TaW4 (space group No. 166), +1% biaxial strain in the (11-20) plane by LDA -> mean density of states in a window of roughly ±0.2 eV centred on E_F 0.398 states/eV per atom
Ge2MoNb (space group No. 156) by LDA -> mean density of states in a window of roughly ±0.2 eV centred on E_F 0.539 states/eV per atom
Ag2La2SiSn (space group No. 156) by r2SCAN+SOC -> mean density of states in a window of roughly ±0.2 eV centred on E_F 0.202 states/eV per atom
InMgZn (space group No. 189) by WC -> mean density of states in a window of roughly ±0.2 eV centred on E_F 0.321 states/eV per atom